Computed values

r²SCAN gives a beryllium-on-tungsten substitution in tungstic oxide in P2₁/c (remark: this charge state isn't settled) a distance between Be and its nearest neighbor O in the +2 charge state of 1.55 Å, a Be off-site displacement, q = +2 of 1.05 Å, a distance between Be and its nearest neighbor O in the +1 charge state of 1.57 Å, a Be off-site displacement, q = +1 of 0.95 Å, a distance between Be and its nearest neighbor O in the -4 charge state of 1.62 Å and a Be off-site displacement, q = -4 of 0.26 Å.
r²SCAN gives a beryllium-on-aluminum substitution in YAG (yttrium aluminium garnet) (on the 24d site with 4 O neighbours at a mean 1.77 Å) (remark: this charge state isn't settled) a distance between Be and its nearest neighbor O in the +2 charge state of 1.51 Å, a Be off-site displacement, q = +2 of 0.57 Å, a distance between Be and its nearest neighbor O in the 0 charge state of 1.66 Å, a Be off-site displacement, q = 0 of 0.13 Å, a distance between Be and its nearest neighbor O in the -1 charge state of 1.71 Å and a Be off-site displacement, q = -1 of 0.00 Å.
HSE gives a beryllium-on-gallium substitution in alpha-gallia a distance between Be and its nearest neighbor O in the +3 charge state of 1.55 Å, a Be off-site displacement, q = +3 of 0.86 Å, a distance between Be and its nearest neighbor O in the +1 charge state of 1.63 Å, a Be off-site displacement, q = +1 of 0.53 Å, a distance between Be and its nearest neighbor O in the -1 charge state of 1.63 Å and a Be off-site displacement, q = -1 of 0.63 Å.
HSE gives a beryllium-on-lithium substitution in ferroelectric lithium metatantalate in R3c a distance between Be and its nearest neighbor O in the +1 charge state of 1.63 Å and a Be off-site displacement, q = +1 of 0.54 Å.